At the HSE06 ΔSCF on r2SCAN+rVV10 geometries level, a surface N atom (bonded to 2 H, and to C of the adsorbate; 0.4 Å above the adsorbate-free surface's top heavy atom) beside reacted CO (turned into CH2NO (with NH2 from the slab, on Si)) on amorphous Si2N2O terminated with 1.7 NH2, 3.4 OH and 3.4 NH per nm² (0.85 nm⁻² coverage) (remark: its lab check passed, but had no case like this; one small patch, and a learned potential made the glass; the surface is metastable, as it has a lower form; other products may be lower) shows an EB(N 1s) (adsorbate-free surface E_vac = 0, calibrated to one experimental line) of 404.91 eV and a N 1s BE shift from the substrate signal of 2.65 eV.

According to DFT (r2SCAN), diffusion of the N self-interstitial along the (10-13) twin boundary in WC-type TaN (remark: not checked against measurements) has a ΔE_seg (reference: same defect in bulk TaN, negative = segregation favored) of -4.40 eV.

At the PBEsol ΔSCF on r2SCAN+rVV10 geometries level, a surface Si atom (bonded to 2 Si, and to 2 O of the adsorbate; 0.9 Å above the adsorbate-free surface's top heavy atom) beside intact adsorbed RuO4 on Si(110) slab with every first-layer Si singly terminated by H (0.80 nm⁻² coverage) (remark: its lab check passed, but had no case like this; at best metastable, as a reacted form is lower; a bond of the surface opens) shows an EB(Si 2p3/2) (adsorbate-free surface E_vac = 0, calibrated to one experimental line) of 105.45 eV and a Si 2p3/2 BE shift from the substrate signal of 1.42 eV.

At the DD-PBE0 on HSE06 geometries level, a N-site vacancy adjacent to a Zr-on-Al substitution (VN–ZrAl) in wurtzite AlN (P63mc) (charge 0, spin 1, about Cs symmetry, nucleus: Al with 4 N at 1.87 to 1.90 Å, 5.31 Å from the atom with the most spin, mean of 2 alike) shows a ²⁷Al CQ of 1.88 MHz and a Voronoi atomic spin population ρ of 0.007 electrons.

According to hybrid DFT (HSE06), an O-on-C substitution adjacent to an Al-on-Si substitution (OC–AlSi) in 4H-SiC (P63mc) (4H polytype, charge 0, spin 1/2, on the hexagonal site of C and the quasi-cubic site of Si, about C1 symmetry, nucleus: C with 4 Si at 1.85 to 1.88 Å, 1.85 Å from the atom with the most spin) has a principal ¹³C hyperfine coupling constant of smallest magnitude of 0.14 MHz, a ¹³C hyperfine tensor eigenvalue with the second-largest absolute value of 0.28 MHz, a principal ¹³C hyperfine coupling constant of largest magnitude of 11.2 MHz and a core spin-polarisation contribution to the ¹³C Fermi contact term of -2.08 MHz.

At the LAK on r2SCAN geometries level, an In atom (neighbours O at 2.11, 2.14, 2.18 and 2.24 Å; H at 1.85 Å; nearest metal Zn at 2.82 Å; 1.85 Å from the defect) at an O vacancy holding one H (charge 0; as H on metal; the missing O was bonded to 2 In and 1 Ga; nearest metals In at 1.7 Å, In at 2.1 Å, Ga at 2.9 Å, Zn at 3.0 Å and Ga at 3.1 Å) in amorphous InGaZnO4 of low density (5.53 g/cm³) (remark: not checked against measurements; a learned potential made the glass; it may ionize in a larger cell; the isotropic part lacks core polarization; this form is never the stable one in HSE06) shows a ¹¹⁵In isotropic hyperfine coupling constant of -39.9 MHz, a ¹¹⁵In hyperfine coupling tensor principal component (smallest in magnitude) of 26.1 MHz, a ¹¹⁵In hyperfine interaction along the principal axis of second-strongest coupling of -68.5 MHz and a ¹¹⁵In hyperfine interaction along the principal axis of strongest coupling of -77.3 MHz.

According to rev-vdW-DF2//r2SCAN+rVV10, a restructured bare (001) surface of monoclinic ZrO2 following uptake of 0.9 HCl per nm² (surface unit cell of 1.07 nm²) has a modification-induced vacuum level shift, measured against the potential deep inside the slab of -0.26 eV.

At the r2SCAN+rVV10 on rescaled PBEsol geometries level, the [-12-10] step on the (10-10) surface of Co (P63/mmc) (monolayer-high step on the unreconstructed (20-21) vicinal surface, 7.9 Å wide terraces with closely spaced top two planes, edge termination second lowest in PBEsol energy, with 6-fold coordinated Co as its least coordinated atom) (remark: such dipoles came out smaller than the few measured ones) shows a step dipole moment per repeat unit (positive when it reduces the work function) of 0.229 D.

According to r2SCAN+rVV10, polar Pca2₁ Hf0.5Zr0.5O2 with cation-site fractions of 6.25% Y and 3.12% W (σ = 0, Zr15Hf14Y2WO64 SQS (one configuration), monodomain, direction 1 = longest axis, direction 3 = +P defined from the fluorite structure) (remark: not checked against measurements) has a piezoelectric modulus d33 of -2.5 pm/V, a piezoelectric modulus d31 of -3.3 pm/V, a piezoelectric modulus d32 of -2.4 pm/V, a piezoelectric modulus d15 of -2.8 pm/V, a piezoelectric modulus d24 of 7.7 pm/V and a clamped-film piezoelectric coefficient d33,f along c of -4.23 pm/V.

According to rev-vdW-DF2//r2SCAN+rVV10, the reaction Zr* + 4 F* + SiCl4(g) → Zr vacancy + ZrF3Cl(g) + SiFCl3(g) at a top Zr atom (originally bonded to 6 F; already out on the surface, 6.4 Å from its lattice site) on fluorinated (-111) surface of monoclinic ZrO2 with 18.0 F atoms per nm² (on a reconstructed surface, cell area 1.33 nm²) (remark: r2SCAN+rVV10 missed its lab check on which materials etch; the surface has many rebuilt forms, and lower ones may exist; the surface is metastable, as it has a lower form) has a ΔE_rxn per atom removed (overall reaction) of 1.76 eV.

At the PBEsol on r2SCAN geometries level, Re-for-Ta substitution in amorphous Ir45Ta55 (averaged over sites) (remark: the same calculation in r2SCAN missed its lab check; a learned potential made the glass; only 2 sites gave a value; sites were chosen for an easy hop of the host's atom) shows a Q − Q_self for the vacancy hop, with Ta as the self-diffusing atom (barrier difference less binding) of 1.39 eV.

At the DFT (r2SCAN) level, an As-vacancy defect near the interface of pseudomorphically strained In0.5Ga0.5As on InP(001) (3.7 angstroms inside the In0.5Ga0.5As from interface 1, at a site with 2 Ga and 2 In bonds) (remark: one site in one model; not converged with the cell's size; the same calculation in HSE06 missed its lab check) shows an effective U for charge state 0 of -0.07 eV and an effective U for charge state -1 of 0.43 eV.

At the HSE06 on r2SCAN+rVV10 geometries level, a slab model of the orthorhombic Pca21 HfO2 (011) surface (free-standing, 8 cation layers) ([001] polar axis, 1 N per 37 Å² cell replacing O on the positive side, each paired with one H⁺ added to the negative side) (remark: not checked against measurements; the bare film is only metastable) shows a per-pair energy of placing charges on the bare film's surfaces by reaction with NH3 and elimination of H2O (negative means energetically favourable) of 0.332 eV.

At the B3LYP-D4/C-PCM with no outer waters level, [Mo(C2H3O2)(OH)3(H2O)2] in water (distorted octahedral, triplet, ligand bound by 1 carboxyl O; ligand, in any protonation state: acetate) shows an O–H bond length for the most positively charged H of 0.973 Å, a zero-point vibrational energy (ZPVE) of 366.2 kJ mol⁻¹ and a coordination number of Mo of 6.

According to ωB97M-V/C-PCM//B3LYP-D4, Si-Si bond cleavage in SiH2(SiH3)-SiH3 (a cluster model of silicon) by F⁻ in aqueous solution (2 additional explicit H₂O, etchant at 1 mol L⁻¹, associative reaction path) (remark: this method missed its lab check; no saddle was found, so a constrained structure stands in for it) has a free energy of the Si–Si cleavage transition state TS2 at 25 °C relative to the reactants at infinite separation of 77.7 kJ mol⁻¹.

According to ωB97M-V/C-PCM//B3LYP-D4 with no outer waters, the aqueous-phase process [Ru(H2O)6]²⁺ + C10H12N2O8⁴⁻ → [Ru(C10H12N2O8)(H2O)]²⁻ + 5 H2O (ligand, in any protonation state: ethylenediaminetetraacetate) (remark: the same calculation in ωB97M-V/SMD missed its lab check) has a log K for binding at 25 °C of 65.3.

At the rev-vdW-DF2 level, Se on S's site beside a vacancy of S across the layer in free-standing monolayer 2H-MoS2 (remark: a lower bound, as the guest's own compounds aren't counted; not checked against measurements) shows a neutral-state formation energy at Mo-rich chemical potentials, with solid selenium as the Se source of 0.64 eV and a neutral-state formation energy at S-rich chemical potentials, with solid selenium as the Se source of 3.32 eV.

According to DFT (r2SCAN), a Zn atom (bonded to 4 O; 3.47 Å from the defect) at an O vacancy holding two H (charge 0; as two H on metals; the missing O was bonded to 1 Ga and 3 Zn; nearest metals Ga at 1.8 Å, Zn at 2.0 Å, Zn at 2.7 Å, Zn at 2.8 Å and Zn at 3.1 Å) in amorphous Ga-Zn oxide (Ga:Zn = 1:5) (remark: such values missed their lab check; a learned potential made the glass) has a ⁶⁷Zn C_Q of 17.8 MHz and an electric field gradient asymmetry parameter of 0.63.

According to LAK on r2SCAN geometries, an O atom (bonded to 2 Ga and 1 Zn; 3.19 Å from the defect) at an O vacancy (charge 0; the missing O was bonded to 1 Ga and 2 Zn; nearest metals Ga at 1.5 Å, Zn at 1.8 Å, Zn at 2.1 Å, Ga at 2.8 Å and Ga at 3.3 Å) in amorphous Ga-Zn oxide (Ga:Zn = 1:1) (remark: such values missed their lab check; a learned potential made the glass) has a ¹⁷O quadrupolar coupling constant C_Q of -3.39 MHz.

According to transition-state theory with Eckart tunneling on PBE0-D3(BJ)//ωB97X-D3(BJ), the bimolecular gas-phase exchange AlH(C2H5)2 + SiH4 → AlH2(C2H5) + SiH3CH2CH3 (remark: not checked against measurements) has a log10 k_HPL at 100 °C (k in cm³/molecule/s) of -24.9, a log10 k_HPL at 200 °C (k in cm³/molecule/s) of -22.7, a log10 k_HPL at 300 °C (k in cm³/molecule/s) of -21.1 and a log10 k_HPL at 400 °C (k in cm³/molecule/s) of -20.0.

According to DD-PBE0, interstitial O in amorphous In-Ga-Zn-O with an In:Ga:Zn atomic ratio of 2:1:3 (at a site where it rests at charge 0 as a peroxide ion, with O bonded to Zn at 1.98 Å, Zn at 2.06 Å, Zn at 2.07 Å, and O bonded to Zn at 1.92 Å, In at 2.20 Å, Fermi level at the conduction band minimum, against ½O2) (remark: a learned potential made the glass; not checked against measurements, and a related check on crystals missed; one site in one model) has a formation energy in charge state 0 of 0.62 eV and a formation energy in charge state -2 of -1.65 eV.

At the DFT (LDA) level, ZrO2:Sn (6.25 cat%) in the monoclinic P21/c phase (εxx = εyy = +2% referred to the polar phase's (111) plane, this phase's own lowest-energy orientation, one SQS realization, Zr30Sn2O64) (remark: not checked against measurements) shows a calculated VBM–CBM gap (counting any defect levels) of 3.7 eV.

At the DFT (r2SCAN) level, an O atom (bonded to 3 In; 3.05 Å from the defect) at interstitial H (charge +1; as a hydroxyl; nearest metals In at 2.8 Å, In at 2.9 Å, In at 2.9 Å, In at 3.0 Å and In at 3.0 Å) in amorphous multicomponent oxide with In, Ga and Zn cations in a mole ratio of 10:1:1 (remark: not checked against measurements; a learned potential made the glass; includes a lasting rearrangement of the glass; without the cell's charged background, about 0.2 eV higher per unit of positive charge; with the core hole its sign may differ) shows an initial-state O 1s core-level binding energy shift relative to the O average in the defect-free film of -0.35 eV and an initial-state O 1s core-level binding energy shift relative to the same atom in the defect-free structure of -0.06 eV.

According to optB88-vdW//rev-vdW-DF2, the reaction Rh(acac)3* → Rh(CH3C(O)CHC(CH2)O)(acac)2* + H* on Rh(111) precovered with 15.9 Zn per nm² (1.57 nm² cell, acac: acetylacetonate) (remark: the same calculation in rev-vdW-DF2 missed its lab check on clean surfaces' barriers; it binds differently on the clean surface) has a transition-state destabilization relative to the clean surface, both energies referenced to the gas (positive = less stable) of 3.04 eV.

At the ωB97M-V/SMD//B3LYP-D4 with no outer waters level, [Ca(C2H3O2)(OH)(H2O)4] in water (distorted capped octahedral, singlet, ligand bound by 2 carboxyl O; ligand, in any protonation state: acetate) shows a Ca IAO atomic charge of 1.76 e, a q(CH3COO), IAO of -0.91 e, an average IAO charge per water ligand of -0.02 e, an IAO fragment charge of the hydroxido ligand of -0.77 e and a maximum hydrogen IAO charge of 0.430 e.

According to DFT (r2SCAN), a Ta-on-Mg substitution (TaMg) in Al2MgO4 spinel has a nearest-neighbour Ta–O distance, charge state -1 of 1.95 Å and a Ta dopant offset from the lattice site at q = -1 of 0.40 Å.

According to ωB97X-D3(BJ), the gas-phase oxidative addition RhCp + PH3 → RhH(PH2)Cp has a partial charge on the product's rhodium atom (Hirshfeld scheme) of 0.18 e.

At the PBEsol on HSE06 geometries level, a Ru-on-Al substitution (RuAl) in alpha-Al2O3 (charge +1, spin 1, about C1 symmetry, nucleus: Al with 6 O at 1.83 to 2.02 Å, 2.85 Å from the atom with the most spin) shows a ²⁷Al CQ of -2.63 MHz and a Voronoi atomic spin population ρ of 0.005 electrons.

According to PBEsol ΔSCF on HSE06+D3(BJ) geometries, an O atom (bonded to 3 Hf at 2.08 to 2.21 Å; 3.9 Å from the defect's centre; 2.8 Å into the amorphous HfO2 from the interface) at an O vacancy (charge 0; 1.5 Å into the amorphous HfO2 from the interface) in a stack of monolayer WSe2 capped with amorphous HfO2 (remark: atoms' shifts narrowly missed their lab check; one small model of the interface) has an EB(O 1s, with defect) − EB(O 1s, same atom without defect) of -0.09 eV, an initial-state term of ΔEB(O 1s) relative to the same atom in the defect-free model of -0.12 eV and a final-state term of ΔEB(O 1s) relative to the same atom in the defect-free model of 0.03 eV.

At the DFT (PBEsol) level, the band of the O-H stretch of weakly hydrogen-bonded OH bonded to Si (one mode per cell) at the reacting site before the step O-H* + O-HfI3* → (O)2HfI2* + HI (earlier: HfI4 binds at O-H and loses I as HI) on amorphous SiO2 with 4.1 OH/nm² (1.5 nm² supercell) (remark: such values missed their lab check in r2SCAN+rVV10; one small patch, and a learned potential made the glass) shows a harmonic frequency ω of 3410 cm-1.

According to RPBE on r2SCAN geometries, Fe migration by the vacancy mechanism in Re (P63/mmc) (on Re's site, paired with a vacancy of Re) has a m_Fe, lowest-energy state of 1.39 Bohr magnetons.

According to r2SCAN+rVV10, the band of the free N-H stretch of hydrogen-bonded NH2 bonded to Si (the lower in wavenumber of 2 such; one mode per cell) at the reacting site before the step N-H* + N-Hf(NH2)3* → (N)2Hf(NH2)2* + NH3 (earlier: HfCl4 binds at N-H and loses Cl as HCl, then NH3 replaces the grafted group's Cl with NH2, releasing HCl (three times)) on β-Si3N4(0001) surface terminated with 6.0 NH2 and 6.0 NH per nm² (1.5 nm² supercell) (remark: such values missed their lab check in r2SCAN+rVV10) has a harmonic frequency ω of 3522 cm-1 and a harmonic frequency ω of the deuterated analog (D for H) of 2583 cm-1.